DFT results

beta-Si3N4, Zn incorporated on the Si sublattice (Zn(Si)), charge -1, spin 1/2, about Cs symmetry, nucleus: N with 3 Si at 1.72 to 1.74 Å, 2.77 Å from the atom with the most spin, mean of 2 alike
functional: DD-PBE0 on HSE06 geometries
¹⁴N isotropic hyperfine coupling constant: 1.02 MHz
nitrogen-14 anisotropic hyperfine parameter (A∥ − a)/2: 1.23 MHz
¹⁴N NQCC: -2.33 MHz
net spin within the atom's Voronoi cell: 0.018 electrons